1. CMo₃N₅Nb₃ [P3m1, no. 156]: AM05 density of states within about 0.4 eV of the Fermi level 0.585 states/eV per atom, largest spin moment on one atom 0.008 μB